- XeCl2 (space group Ibam): HSE06 theoretical least direct gap 3.98 eV
- AlN (space group P63/mmc): HSE06 energy of formation -1.19 eV per atom [measured: AlN (P63mc): formation enthalpy = -76.1 kcal/mol (298 K, dissociation pressure)]
- chalcostibite CuSbS2 (space group Pnma): r2SCAN+rVV10, averaged at 300 K mean hole mass 2.33 mₑ
- BaTlPbH (space group P3m1): r2SCAN+rVV10 net moment 0.00 μB per atom
- chalcopyrite BeGeN2: a calculation of effective masses (r2SCAN on HSE06's structure, without spin-orbit coupling) hole mass in the lightest direction 0.80 mₑ, hole mass in the heaviest direction 0.95 mₑ, holes' distance to the next band at their edge 0.00 eV, electrons' least distance to the next band, among the states near their edge 0.00 eV, holes' least distance to the next band, among the states near their edge 0.00 eV
- NbO(PO4) (space group P4/n): r2SCAN with independent particles and HSE06's gap, where absorption reaches 1 per μm (remark: by direct transitions alone, 0.25 eV above the indirect gap) photon energy at which absorption reaches 1 per μm 5.22 eV
- BaTl3 (space group P63/mmc): r2SCAN+rVV10 net moment 0.00 μB per atom
- Cs2S2O3·H2O (space group C2/m): r2SCAN+rVV10 density 3.72 g/cm³, energy above competing phases 25 meV/atom, cohesive energy 3.92 eV/atom
- KSnSeCl (space group Pmn21): r2SCAN+rVV10 energy above competing phases 47 meV/atom
- Ca5Au2Te2 (space group R-3m): r2SCAN+rVV10 net moment 0.09 μB per atom
- Li2HfN2 (space group P-3m1): r2SCAN mean electron mass 0.74 electron masses
- Li2IrAs (space group F-43m): PBE theoretical band gap 0.00 eV
- Mg3NCl3 (space group Pm-3m): r2SCAN+rVV10 density 2.78 g/cm³, cohesive energy 3.53 eV/atom
- TaCuB4 (space group P6/mmm): r2SCAN volume 9.1 Å³ per atom
- LiGeSbTe3 (space group P3m1): r2SCAN+rVV10 net moment 0.00 μB per atom
- orthorhombic Bi2SiO5 (space group Cmc21): DD-r2SCANH with spin-orbit coupling excess of the least direct gap over the band gap by DD-r2SCANH 0.07 eV